Simulation summary

With LAK on r2SCAN geometries, we obtain for a Zn atom (bonded to 4 O; 2.49 Å from the defect) at interstitial H (charge -1; as a hydroxyl; nearest metals Zn at 2.4 Å, Zn at 2.5 Å, Zn at 2.7 Å, Zn at 2.8 Å and Zn at 2.8 Å) in a-InZnO (In:Zn = 1:5) (remark: such values missed their lab check; a learned potential made the glass; it may ionize in a larger cell; metals trap two of the electrons, and in HSE06 such forms are almost never as stable as charge +1) a QCC C_Q for Zn-67 of -15.4 MHz.

Calculations on a Zn atom (bonded to 4 O at 1.93 to 2.26 Å) in a-InZnO (In:Zn = 1:3) (melt-quench model no. 5, without defects) with r²SCAN (remark: such values missed their lab check; a learned potential made the glass) yield a QCC C_Q for Zn-67 of 36.2 MHz and an EFG tensor asymmetry of 0.17.

Calculations on a Zn atom (bonded to 4 O; 2.65 Å from the defect) at an O vacancy with one H 2.1 Å away (charge -1; as H on metal; the missing O was bonded to 2 In and 2 Zn; the metals nearest to the vacant site are In at 1.4 Å, Zn at 2.2 Å, Zn at 2.6 Å, Zn at 2.7 Å and In at 2.7 Å) in amorphous In-Ga-Zn-O (In:Ga:Zn = 5:1:6) with LAK on r2SCAN geometries (remark: such values missed their lab check; a learned potential made the glass; the structure isn't a minimum in HSE06; it may ionize in a larger cell; metals trap two of the electrons, and in HSE06 such forms are almost never as stable as charge +1) yield a QCC C_Q for Zn-67 of 21.2 MHz.

With LAK on r2SCAN geometries, we obtain for a Zn atom (bonded to 4 O; 3.61 Å from the defect) at an O vacancy (charge +2; the missing O was bonded to 2 In and 1 Ga; nearest metals Ga at 2.0 Å, In at 2.2 Å, In at 2.5 Å, Ga at 3.3 Å and Zn at 3.6 Å) in amorphous In-Ga-Zn oxide (In:Ga:Zn = 2:1:2) (remark: such values missed their lab check; a learned potential made the glass; includes a lasting rearrangement of the glass) a QCC C_Q for Zn-67 of -21.2 MHz.

With HSE06 on r2SCAN geometries, we obtain for a Zn atom (bonded to 4 O; to 5 O without the defect; 2.66 Å from the defect) at an O vacancy with one H 4.0 Å away (charge -1; as H on metal; the missing O was bonded to 2 In and 2 Zn; the metals nearest to the vacant site are In at 1.3 Å, In at 1.7 Å, In at 2.8 Å, Zn at 3.8 Å and Ga at 3.8 Å) in amorphous In-Ga-Zn-O (In:Ga:Zn = 3:1:2) (remark: such values missed their lab check; a learned potential made the glass; metals trap two of the electrons, and in HSE06 such forms are almost never as stable as charge +1) a QCC C_Q for Zn-67 of -15.3 MHz.

Calculations on a Zn atom (bonded to 4 O; 3.41 Å from the defect) at an O vacancy (charge +2; the missing O was bonded to 2 In and 2 Zn; nearest metals In at 2.2 Å, Zn at 2.2 Å, In at 2.3 Å, Zn at 2.8 Å and Zn at 3.4 Å) in a-InZnO (In:Zn = 1:2) with LAK on r2SCAN geometries (remark: such values missed their lab check; a learned potential made the glass) yield a QCC C_Q for Zn-67 of 12.1 MHz.

With HSE06 on r2SCAN geometries, we obtain for a Zn atom (bonded to 4 O; 3.47 Å from the defect) at interstitial H (charge -1; as a hydroxyl; nearest metals Zn at 2.5 Å, Ga at 2.7 Å, Zn at 2.7 Å, In at 2.9 Å and In at 2.9 Å) in amorphous In-Ga-Zn oxide (In:Ga:Zn = 2:1:3) (remark: such values missed their lab check; a learned potential made the glass; it may ionize in a larger cell; metals trap two of the electrons, and in HSE06 such forms are almost never as stable as charge +1; includes a lasting rearrangement of the glass) a QCC C_Q for Zn-67 of 29.6 MHz.

With LAK on r2SCAN geometries, we obtain for a Zn atom (bonded to 4 O; to 5 O without the defect; 2.50 Å from the defect) at an O vacancy with one H 4.2 Å away (charge -1; as H on metal; the missing O was bonded to 2 In, 1 Ga and 1 Zn; the metals nearest to the vacant site are In at 1.6 Å, In at 2.0 Å, Zn at 2.2 Å, Ga at 3.3 Å and Ga at 3.4 Å) in amorphous InGaZnO4 (remark: such values missed their lab check; a learned potential made the glass; metals trap two of the electrons, and in HSE06 such forms are almost never as stable as charge +1) a QCC C_Q for Zn-67 of 36.3 MHz.

Calculations on a Zn atom (bonded to 5 O; to 4 O without the defect; 3.74 Å from the defect) at interstitial H (charge -1; as a hydroxyl; nearest metals Zn at 2.4 Å, Ga at 2.4 Å, Zn at 2.5 Å, Zn at 2.7 Å and Zn at 2.7 Å) in a-GaZnO (Ga:Zn = 1:5) with r²SCAN (remark: such values missed their lab check; a learned potential made the glass; metals trap two of the electrons, and in HSE06 such forms are almost never as stable as charge +1; includes a lasting rearrangement of the glass) yield a QCC C_Q for Zn-67 of 16.0 MHz and an EFG tensor asymmetry of 0.82.

Calculations on a Zn atom (bonded to 4 O; 3.25 Å from the defect) at an O vacancy (charge 0; the missing O was bonded to 2 In and 2 Zn; nearest metals In at 1.5 Å, Zn at 1.8 Å, Zn at 2.2 Å, Ga at 3.0 Å and In at 3.1 Å) in amorphous In-Ga-Zn-O (In:Ga:Zn = 1:1:4) with HSE06 on r2SCAN geometries (remark: such values missed their lab check; a learned potential made the glass) yield a QCC C_Q for Zn-67 of 39.7 MHz.

Calculations on a Zn atom (neighbours O at 2.02, 2.05, 2.07, 2.11 and 2.42 Å; H at 1.85 Å; nearest metal Ga at 2.82 Å; 1.85 Å from the defect) at interstitial H (charge -1; as H on metal; nearest metals Zn at 1.9 Å, Ga at 2.0 Å, In at 2.1 Å, In at 3.1 Å and In at 3.1 Å) in amorphous In-Ga-Zn-O (In:Ga:Zn = 10:1:1) with r²SCAN (remark: such values missed their lab check; a learned potential made the glass; usually not the lowest form at this charge) yield a QCC C_Q for Zn-67 of 17.2 MHz and an EFG tensor asymmetry of 0.68.

Calculations on a Zn atom (neighbours O at 1.92, 1.96 and 2.00 Å; H at 1.65 Å; nearest metal Zn at 2.62 Å; 1.65 Å from the defect) at an O vacancy holding one H (charge +1; as H on metal; the missing O was bonded to 1 Ga and 3 Zn; nearest metals Zn at 1.8 Å, Zn at 1.9 Å, Zn at 2.8 Å, Ga at 3.0 Å and Zn at 3.2 Å) in a-GaZnO (Ga:Zn = 1:2) with r²SCAN (remark: such values missed their lab check; a learned potential made the glass; includes a lasting rearrangement of the glass) yield a QCC C_Q for Zn-67 of 13.0 MHz and an EFG tensor asymmetry of 0.18.

Calculations on a Zn atom (bonded to 5 O; 3.61 Å from the defect) at an O vacancy (charge 0; the missing O was bonded to 2 Ga and 1 Zn; nearest metals Ga at 1.5 Å, Ga at 1.6 Å, Zn at 2.2 Å, Zn at 3.6 Å and Zn at 3.6 Å) in amorphous In-Ga-Zn oxide (In:Ga:Zn = 1:4:1) with HSE06 on r2SCAN geometries (remark: such values missed their lab check; a learned potential made the glass) yield a QCC C_Q for Zn-67 of 22.3 MHz.

With HSE06 on r2SCAN geometries, we obtain for a Zn atom (bonded to 4 O; 2.63 Å from the defect) at interstitial H (charge +1; as a hydroxyl; nearest metals Ga at 2.6 Å, Zn at 2.6 Å, In at 2.7 Å, In at 2.7 Å and In at 2.7 Å) in amorphous In-Ga-Zn-O (In:Ga:Zn = 2:3:1) (remark: such values missed their lab check; a learned potential made the glass; the structure isn't a minimum in HSE06; includes a lasting rearrangement of the glass; the sign means little, as η is near 1) a QCC C_Q for Zn-67 of -35.1 MHz.

With HSE06 on r2SCAN geometries, we obtain for a Zn atom (bonded to 4 O at 1.94 to 2.05 Å) in a-GaZnO (Ga:Zn = 1:1) (melt-quench model no. 8, without defects) (remark: such values missed their lab check; a learned potential made the glass) a QCC C_Q for Zn-67 of 19.4 MHz.

With r²SCAN, we obtain for a Zn atom (bonded to 4 O; 3.47 Å from the defect) at an O vacancy holding one H (charge +1; as H on metal; the missing O was bonded to 1 Ga and 3 Zn; nearest metals Zn at 1.7 Å, Zn at 2.1 Å, Ga at 2.7 Å, Zn at 2.7 Å and Ga at 3.5 Å) in amorphous In-Ga-Zn-O (In:Ga:Zn = 1:3:6) (remark: such values missed their lab check; a learned potential made the glass) a QCC C_Q for Zn-67 of 18.6 MHz and an EFG tensor asymmetry of 0.54.

Calculations on a Zn atom (bonded to 4 O at 1.92 to 2.02 Å) in amorphous In-Ga-Zn oxide (In:Ga:Zn = 3:1:1) (defect-free, quenched sample 5) with HSE06 on r2SCAN geometries (remark: such values missed their lab check; a learned potential made the glass) yield a QCC C_Q for Zn-67 of -19.7 MHz.

With HSE06 on r2SCAN geometries, we obtain for a Zn atom (bonded to 4 O at 1.93 to 2.03 Å) in a-GaZnO (Ga:Zn = 2:1) (melt-quench model no. 8, without defects) (remark: such values missed their lab check; a learned potential made the glass) a QCC C_Q for Zn-67 of 11.0 MHz.

With r²SCAN, we obtain for a Zn atom (bonded to 5 O at 1.98 to 2.21 Å) in a-InZnO (In:Zn = 2:1) (melt-quench model no. 3, without defects) (remark: such values missed their lab check; a learned potential made the glass) a QCC C_Q for Zn-67 of -12.1 MHz and an EFG tensor asymmetry of 0.61.

Calculations on a Zn atom (bonded to 5 O at 2.01 to 2.17 Å) in amorphous Ga-Zn oxide (Ga:Zn = 5:1) (defect-free, quenched sample 4) with HSE06 on r2SCAN geometries (remark: such values missed their lab check; a learned potential made the glass) yield a QCC C_Q for Zn-67 of 14.8 MHz.

Calculations on a Zn atom (bonded to 4 O; 3.97 Å from the defect) at an O vacancy (charge +2; the missing O was bonded to 3 In and 1 Ga; nearest metals In at 2.2 Å, In at 2.3 Å, Ga at 2.4 Å, In at 2.5 Å and In at 3.3 Å) in amorphous In-Ga-Zn oxide (In:Ga:Zn = 2:1:1) with LAK on r2SCAN geometries (remark: such values missed their lab check; a learned potential made the glass) yield a QCC C_Q for Zn-67 of 26.0 MHz.

Calculations on a Zn atom (bonded to 4 O; 3.03 Å from the defect) at interstitial H (charge +1; as a hydroxyl; nearest metals Ga at 2.5 Å, In at 2.7 Å, In at 3.0 Å, Zn at 3.0 Å and Ga at 3.1 Å) in amorphous In-Ga-Zn-O (In:Ga:Zn = 1:2:1) with LAK on r2SCAN geometries (remark: such values missed their lab check; a learned potential made the glass; the sign means little, as η is near 1) yield a QCC C_Q for Zn-67 of -19.2 MHz.

Calculations on a Zn atom (bonded to 5 O; to 4 O without the defect; 2.60 Å from the defect) at an O vacancy (charge +2; the missing O was bonded to 2 In and 1 Zn; nearest metals Zn at 2.1 Å, In at 2.5 Å, In at 2.5 Å, Zn at 2.6 Å and In at 3.4 Å) in a-InZnO (In:Zn = 5:1) with HSE06 on r2SCAN geometries (remark: such values missed their lab check; a learned potential made the glass) yield a QCC C_Q for Zn-67 of -16.7 MHz.

With LAK on r2SCAN geometries, we obtain for a Zn atom (bonded to 3 O; 3.65 Å from the defect) at interstitial H (charge +1; as a hydroxyl; nearest metals Zn at 2.4 Å, Zn at 2.6 Å, Ga at 2.6 Å, In at 2.8 Å and Ga at 2.8 Å) in amorphous In-Ga-Zn-O (In:Ga:Zn = 1:1:2) (remark: such values missed their lab check; a learned potential made the glass) a QCC C_Q for Zn-67 of 54.4 MHz.